Simulation summary

Compound	System	Method	Remark	Result
bare wurtzite ZnO(10-10)	ordered monolayer of the thiol C11H22S (R-SH → RS* + H*, R = undec-10-enyl, H* on a surface anion), 3.98 molecules per nm², 2 per cell	optB88-vdW on rev-vdW-DF2 geometries	this kind of calculation missed its lab check; such changes were mostly too negative	coating-induced work function change Δφ from the vacuum level shift under flat-band conditions -0.55 eV
gas-phase reaction SiBr2(OH)2 + H2O → SiBr(OH)3 + HBr	-	CCSD(T)//ωB97X-D3(BJ)	the same calculation in ωB97M-V missed its lab check on activation energies; part of the path wasn't followed, so the barrier may be higher; its basis overbinds saddles with such heavy atoms, so the barrier is probably too low	ΔH‡ (298 K, singlet path, vs. separated reactants) 52.4 kJ mol⁻¹